Crystal	Space group	System	Method	Electronic DOS in a window of about ±0.2 eV centered on the Fermi energy [states/eV per atom]
rhombohedral PtCoGe4(11-20) slab	R-3m, #166	6.1 Å thick	PBEsol	0.639